Calculated properties

At the DFT (r2SCAN) level, the Cl-F pair (Cl on Cu's site and F on Cu's site) in cubic copper (Cu) in Fm-3m (108-site supercell, 2.83 Å apart, on lattice sites 3.57 Å apart, sharing 4 host neighbours) (remark: this method missed its lab check on indium's pairs in Cu and Ag) shows a binding energy (positive for attraction) of 0.414 eV.